DFT-r2SCAN predicts that Pd1 Rh1 Y2 in No. 123 has a resistivity times mean free path along worst axis of 11.3 ×10⁻¹⁶ Ω m². DFT-r2SCAN predicts that niobium in No. 70 has a resistivity times mean free path along worst axis of 6.24 ×10⁻¹⁶ Ω m². DFT-r2SCAN gives Ca3 Rh4 Sn2 in No. 12 a resistivity times mean free path along worst axis of 32.8 ×10⁻¹⁶ Ω m². DFT-r2SCAN gives Mo5 Ti2 V1 in No. 139 a resistivity times mean free path along worst axis of 5.68 ×10⁻¹⁶ Ω m².